First-principles data

| Crystal | Case | Method | Remark | Bond length O-Cu [Å] | Bond length O-C (to the adsorbate) [Å] | Bond length O-Al (to the adsorbate) [Å] |
|---|---|---|---|---|---|---|
| Cu2O(111) (clean surface) | surface O atom (bonded to Cu, and to C and Al of the adsorbate; 1.1 Å above the adsorbate-free surface's top heavy atom) beside reacted AlMe2(OiPr) (split into C4H10AlO (on Cu and O) and CH3 (on O)), areal coverage of 0.81 per square nanometer | r2SCAN+rVV10 | another termination may be more stable; the surface is metastable, as it has a lower form; includes a rearrangement of the slab; other products may be lower | 1.87 | 1.43 | 1.82 |